[DFT (r2SCAN)] a-InGaZnO4 (cooling rate 270 K/ps), In atom (bonded to 5 O; 2.57 Å from the defect) at interstitial H (charge +1; as a hydroxyl; nearest metals In at 2.6 Å, In at 2.7 Å, In at 2.8 Å, Ga at 2.8 Å and Zn at 2.9 Å) (remark: such values missed their lab check, which had only other elements; a learned potential made the glass; includes a lasting rearrangement of the glass): ¹¹⁵In NMR quadrupolar coupling parameter C_Q = -163 MHz, EFG tensor asymmetry = 0.78